Crystal & Symmetry & Method & Magnetic moment [μB/atom] \\
\hline
In8AsO8 & Fm-3m, no. 225 & PBEsol & 0.0 \\